Hf1 N2 W1 (P-6m2), (11-20)-oriented surface, 8.8 Å thin film by revPBE => density of states within about 0.2 eV of the Fermi energy 0.467 states/eV per atom
S2 Se1 Zn3 (Imm2), (100)-oriented surface, 3.8 Å thin film by HSE06@PBE => IP 6.70 eV
ZrS3, sheet by hybrid DFT (HSE06) => calculated electronic band gap 2.07 eV
Mg3 O7 Zn4 (R3m), V_{Zn}⁰ defect (site 1 of 4), 42-atom supercell by PW91 => total spin magnetic moment of the cell 1.998 μB, highest spin moment of any atom 0.399 μB
2H-molybdenum ditelluride (P63/mmc), ultrathin sheet, 3 monolayers by rev-vdW-DF2 => cleavage energy E_cl 0.37 J m⁻²
Li1 Sc1 (P4/nmm) by DFT-PBEsol => calculated electronic band gap 0.00 eV
Pt5S2Se8 (P1), neutral S vacancy (site 1 of 2), 30-atom cell by rev-vdW-DF2 => density of states within about 0.4 eV of the Fermi energy 0.283 states/eV per atom
L21 NbFe2Al, (110)-oriented surface, 6.3 Å thin film by MACE-MPA-0+D3(BJ) (machine-learned potential) => specific surface energy 2.70 J m⁻²